First-principles data

RPBE//rev-vdW-DF2 predicts that the surface reaction RuO2_ads → RuO_ads + O_ads on Ru(0001) with 3.9 × 10¹⁴ cm⁻² of preadsorbed CO (1.02 nm² cell) (remark: this method puts whole depositions too far uphill) has a reaction energy for separately adsorbed reactants and products of -0.18 eV. optB88-vdW//rev-vdW-DF2 gives the fragmentation of surface-bound COH into surface-bound OH and a carbon adatom on the silicon-terminated (021) face of C49 TiSi2 (axes chosen so that a < c < b) (remark: not checked against measurements) a reaction energy for separately adsorbed reactants and products of -2.04 eV. rev-vdW-DF2 gives the reaction cyclo[C(CHCH)CHCHCHCH]* → cyclo[C(CHC)CHCHCHCH]* + H* on Ir(111) (remark: not checked against measurements) a reaction energy for separately adsorbed reactants and products of 0.06 eV. r2SCAN+rVV10//rev-vdW-DF2 gives the reaction Al(C2H5)2(acac)* → Al(C2H5)2* + acac* on Al/Co-terminated CoAl(110) (acac: acetylacetonate) (remark: this method puts whole depositions too far uphill; the program warned about an electronic state; the slab's lower magnetic state isn't used) a reaction energy for separately adsorbed reactants and products of 0.14 eV. optB88-vdW//rev-vdW-DF2 predicts that loss of one Br atom from adsorbed SiBr2Cl to the surface, forming SiBrCl* and Br*, on Si-terminated WSi2(112) in the tetragonal phase (remark: not checked against measurements) has a reaction energy for separately adsorbed reactants and products of -0.39 eV. rev-vdW-DF2 predicts that the reaction Mo(C6H6)2* + O* → Mo(cyclo[CCHCHCHCHCH])(C6H6)* + OH* on Mo(321) (remark: this method puts whole depositions too far uphill) has a reaction energy for separately adsorbed reactants and products of -0.42 eV. rev-vdW-DF2//r2SCAN+rVV10 gives the reaction O-H* + (O)2AlEt* → (O)3Al* + C2H6 (later ligand exchange; following O-H* + AlEt3 → O-AlEt2* + C2H6 and then O-H* + O-AlEt2* → (O)2AlEt* + C2H6; the grafted Al is bonded to two O of the surface) on amorphous SiO2 with 4.1 OH per nm² (1.45 nm² cell) (remark: not checked against measurements; may be largely strain; one patch of a glass that a learned potential made) a reaction energy ΔEr to the isolated products of 0.88 eV. optB88-vdW//r2SCAN+rVV10 gives the reaction Si-H* + SiH3(NSi2H6) → Si-NSi2H6* + SiH4 on Si(100)-2×1:H, with a single H on every dimer atom (1.18 nm² cell) (remark: not checked against measurements) a ΔE, separated reactants → adsorbed products of -0.46 eV, a reaction energy from the separated reactants to the separated products of -0.25 eV and a desorption energy of the gaseous by-product of 0.22 eV. rev-vdW-DF2 gives the reaction Al(N(CH3)2)F* → Al(N(CH3)2)* + F* on Al/Rh-terminated RhAl(110) (remark: this method puts whole depositions too far uphill) a reaction energy for separately adsorbed reactants and products of 1.04 eV. r2SCAN+rVV10 gives the reaction butanal → butanal* (bound by its C and its O) on amorphous MoO3 with 4.1 OH per nm² (a model of molybdenum's native oxide) (1.46 nm² cell) (remark: not checked against measurements; one patch of a glass that a learned potential made) a ΔE, separated reactants → adsorbed products of -0.70 eV. rev-vdW-DF2//r2SCAN+rVV10 predicts that the reaction MoF6 → MoF5* + F* at a full inhibitor layer of bis(dimethylamino)dimethylsilane (bound by SiMe2(NMe2)2 → SiC4H12N* + C2H6N*; 1.1 per nm²), less one molecule per cell, on pristine TiN(100) (1.78 nm² cell) (remark: not checked against measurements) has a ΔE, separated reactants → adsorbed products of -6.11 eV. RPBE//rev-vdW-DF2 gives CCHCHCCCO* → CCHCHCC* + CO* on Rh(211) (remark: not checked against measurements) a reaction energy for separately adsorbed reactants and products of -1.48 eV. PBE0-D3(BJ) on r2SCAN+rVV10 geometries gives the reaction B-C + H2O → B-OH + H-C of one molecule with one B-C bond in SiBCN (amorphous, 8 at% H, model formula Si28B24N54C8H10) (at one 1.55 Å bond picked as typical, with the attacked B bonded to 2 N and 1 C, and the leaving C to 2 B and 2 Si at angles of 99°, 111° and 118° to the bond) (remark: the same calculation in r2SCAN+rVV10 missed its lab check on reaction energies; the glass is a bond-switching model; this glass's gap and easiest reactions may be those of defects) an E(product) − E(empty glass) − E(free molecule) of -0.09 eV. r2SCAN+rVV10//rev-vdW-DF2 gives the dissociation of adsorbed CH2N into adsorbed HCN and H on the Al/Ir-terminated IrAl(110) surface (remark: not checked against measurements) a reaction energy for separately adsorbed reactants and products of 0.17 eV. r2SCAN+rVV10 gives the reaction O-H* + Ru(tmm)(CO)3 → O-Ru(CO)3(tmm·H)* (Ru(tmm)(CO)3 = tricarbonyl(trimethylenemethane)ruthenium) at a full inhibitor layer of acetylacetone (enol) (bound by Hacac + OH* → C5H7O2* + H2O; 3.6 per nm²) on amorphous Al2O3 with 7.2×10¹⁴ OH/cm² (1.11 nm² cell) (remark: not checked against measurements; a surface atom is drawn up, over an unknown barrier; one patch of a glass that a learned potential made; the slab has a lower form) a ΔE, separated reactants → adsorbed products of 1.62 eV. optB88-vdW//r2SCAN+rVV10 predicts that the reaction N-H* + HfCp(OMe)3 → N-Hf(OMe)3* + CpH (HfCp(OMe)3 = (cyclopentadienyl)trimethoxohafnium) on a-Si3N4 with 4.3 NH2/nm² and 4.3 NH/nm² (1.16 nm² cell) (remark: not checked against measurements; its edge-sharing tetrahedra may be unusually reactive; one patch of a glass that a learned potential made; the slab has a lower form) has a ΔE, separated reactants → adsorbed products of -1.28 eV, a reaction energy from the separated reactants to the separated products of -0.52 eV and a desorption energy of the gaseous by-product of 0.76 eV. HSE06-D3(BJ)//r2SCAN+rVV10 predicts that the reaction SiHCl* → Si* + HCl(g) (elimination from an adsorbed fragment; the group's Cl leaves with one of its own H atoms) bridging neighbouring atoms of two dimers in one row (Ge and Ge) on otherwise adsorbate-free Si(001)-(2×1) capped by one monolayer of Ge (2.36 nm² cell) (remark: not checked against measurements; the initial surface has a lower form) has a reaction energy ΔEr to the isolated products of 1.72 eV. rev-vdW-DF2 predicts that HCN* dissociation to CN* + H* at the (111) surface of nickel (remark: not checked against measurements) has a reaction energy for separately adsorbed reactants and products of 0.07 eV. rev-vdW-DF2//r2SCAN+rVV10 predicts that the etch step (*Ge)GeCl3 → *GeCl + GeCl2(g) (GeCl2 leaving; once the site has reacted with 2 Cl2) on (2×1)-reconstructed Ge(100) carrying one Cl on every dimer atom (1.28 nm² cell) (remark: not checked against measurements; includes the strain of a crowded layer) has a surface reaction energy before product desorption of -0.23 eV. r2SCAN+rVV10//rev-vdW-DF2 gives CH3C(C)CH* → CH3CC* + CH* on the Al-terminated γ-TiAl (110) surface (remark: not checked against measurements; the slab's lower magnetic state isn't used) a reaction energy for separately adsorbed reactants and products of -0.48 eV. RPBE//rev-vdW-DF2 predicts that the elementary step SiN* → N* + Si* on the Si-terminated NiSi2(111) slab (remark: not checked against measurements) has a reaction energy for separately adsorbed reactants and products of 0.56 eV. rev-vdW-DF2//r2SCAN+rVV10 gives the reaction [C2H5O]* + Hf(MeCp)2Me(OMe) → Me* + [C2H5O]Hf(MeCp)2(OMe) (Hf(MeCp)2Me(OMe) = methoxo(methyl)bis(methylcyclopentadienyl)hafnium) at a full inhibitor layer of ethanol (bound by EtOH → C2H5O* + ½ H2; 6.7 per nm²) on bare W(110) (1.48 nm² cell) (remark: not checked against measurements; the separated products may be too high) a reaction energy from the separated reactants to the separated products of 0.07 eV. optB88-vdW//rev-vdW-DF2 gives the reaction Mo(CH3C(CH2)(CH3)N)* → Mo* + CH3C(CH2)(CH3)N* on Mo/Si-terminated tetragonal MoSi2(110) (remark: this method puts whole depositions too far uphill) a reaction energy for separately adsorbed reactants and products of 0.08 eV. rev-vdW-DF2//r2SCAN+rVV10 gives the reaction [C4H10O3P]H* + Hf(NMe2)4 → [C4H10O3P]Hf(NMe2)3* + HNMe2 (Hf(NMe2)4 = tetrakis(dimethylamido)hafnium) at a full inhibitor layer of butylphosphonic acid (bound by BuPO3H2 + OH* → PC4H10O3* + H2O; 3.3 per nm²) on amorphous HfO2 with 6.7×10¹⁴ OH/cm² (1.19 nm² cell) (remark: not checked against measurements; one patch of a glass that a learned potential made; the separated products may be too high) a reaction energy from the separated reactants to the separated products of -0.63 eV. rev-vdW-DF2 gives the elementary step CH2CN* + * → CHCN* + H* on RuAl(100) with Al termination (remark: not checked against measurements) a reaction energy for separately adsorbed reactants and products of 0.45 eV. RPBE//r2SCAN+rVV10 gives the etch step CCl4(g) → CCl3 (on 2 Ta) + Cl (on 1 Ta), where the CCl3 is held only through its Cl, with no bond from its C to the surface (CCl4 breaking its C-Cl bond) on bare cubic TaN(100), distorted (1.54 nm² cell) (remark: not checked against measurements; a far lower form of the product probably exists; its electronic state is in doubt; the ideal slab's distortion is peculiar to this cell) a ΔE from the separated reactants to the product of -1.88 eV. rev-vdW-DF2 gives the reaction SiIN(CH3)2* → N(CH3)2* + SiI* on Si-terminated TaSi2(10-12) (remark: not checked against measurements) a reaction energy for separately adsorbed reactants and products of -0.22 eV. r2SCAN+rVV10 predicts that the ligand transfer F* + Sn(acac)2 → acac* + SnF(acac), which hands acac to the added Al atom (originally bonded to 5 F) on α-AlF3(01-12) plus one AlF3 unit (1.92 nm² cell) (remark: not checked against measurements; the product has a lower form) has a reaction energy from the separated reactants to the separated products of -0.48 eV and a product desorption energy of 1.62 eV. r2SCAN on r2SCAN+rVV10 geometries predicts that the reaction B-N + NH3 → B-NH2 + H-N of one molecule with one B-N bond in a-BN with sp² hybridization (lowest found in a search over such bonds) (remark: the same calculation in r2SCAN+rVV10 missed its lab check on reaction energies; the glass is a bond-switching model) has an E(product) − E(empty glass) − E(free molecule) of -2.52 eV. r2SCAN+rVV10//rev-vdW-DF2 predicts that the reaction Zr(N(CH3)2)2* → Zr(N(CH3)2)* + N(CH3)2* on Si-terminated ZrSi2(021) (axes c < a < b) (remark: this method puts whole depositions too far uphill) has a reaction energy for separately adsorbed reactants and products of -0.46 eV. r2SCAN+rVV10 predicts that the reaction HfCl4 → HfCl3* + Cl* at a full inhibitor layer of butyl(dimethylamino)dimethylsilane (bound by SiMe2(nBu)(NMe2) → SiC8H20N* + ½ H2; 1.3 per nm²) on bare Cu(111) (1.48 nm² cell) (remark: not checked against measurements) has a ΔE, separated reactants → adsorbed products of -0.97 eV. RPBE//rev-vdW-DF2 predicts that the elementary step SiBrI2* + * → SiBrI* + I* on Mo3Si(110) with Si termination (remark: not checked against measurements) has a reaction energy for separately adsorbed reactants and products of 0.00 eV.